Computed values

hydroxylated α-cristobalite SiO$_2$(101) with 4.9 single silanols per nm², reaction Hf-O-H* + LaCp3 → Hf-O-La(C5H5)2* + CpH (next cycle's ligand exchange; following O-H* + HfCl4 → O-HfCl3* + HCl and then O-HfCl3* + H2O → O-HfCl2(OH)* + HCl and then O-HfCl2(OH)* + H2O → O-HfCl(OH)2* + HCl and then O-HfCl(OH)2* + H2O → O-Hf(OH)3* + HCl; the grafted Hf is bonded to one O and one OH of the surface), 1.63 nm² cell by r2SCAN+rVV10 → R(H-C) in the transition-state geometry, new bond 1.34 Å, R(La-O) in the transition-state geometry, new bond 2.40 Å, d(O–H) at the TS (bond cleaved) 1.33 Å, TS bond length r(La–C), shortest of 5 bonds broken in the reaction 2.93 Å, TS bond length r(La–C), longest of 5 bonds broken in the reaction 3.03 Å, minimum possible magnitude of the imaginary frequency at the saddle point 1073 cm⁻¹